We ran PBEsol on In2Al3P2Sb3 [R3m] and found that its formation energy per atom is -0.14 eV/atom.
When Hf3Ta2TiN6 [P3m1] is calculated with RPA@r2SCAN (remark: doubtful: it includes the strain energy of another functional's geometry), the formation energy per atom is -1.51 eV/atom.
We ran HSE06 on orthorhombic cesium thallium copper bromide (CsTlCu2Br4) [No. 23] and found that its formation energy per atom is -1.01 eV/atom.
When monoclinic rubidium lead bromide (Rb2PbBr4) [No. 12] is calculated with rev-vdW-DF2 (remark: doubtful: it includes the strain energy of another functional's geometry), the formation energy per atom is -1.63 eV/atom.
When orthorhombic Fr-Rb-Au compound Fr3RbAu4 [No. 47] is calculated with HSE06, the formation energy per atom is -0.20 eV/atom.
We ran r2SCAN+D3(BJ) on trigonal titanium niobium oxide (TiNb3O8) [No. 164] and found that its formation energy per atom is -2.69 eV/atom.
When orthorhombic GeSiCSn [No. 25] is calculated with optB88-vdW (remark: doubtful: it includes the strain energy of another functional's geometry), the formation energy per atom is 0.51 eV/atom.
When KSrP [P4/nmm] is calculated with AM05, the formation energy per atom is -0.75 eV/atom.
We ran PBEsol on tetragonal K2TeCl4Br2 [No. 139] and found that its formation energy per atom is -1.25 eV/atom.
We ran optB88-vdW on monoclinic barium strontium oxide (BaSr5O6) [No. 12] (remark: doubtful: it includes the strain energy of another functional's geometry) and found that its formation energy per atom is -3.18 eV/atom.
We ran HSE06 on GdPdAl [P-62m] and found that its formation energy per atom is -0.93 eV/atom.
We ran MS-B86bl on orthorhombic Ni-Cu compound Ni5Cu3 [No. 65] (remark: doubtful: it includes the strain energy of another functional's geometry) and found that its formation energy per atom is 0.06 eV/atom.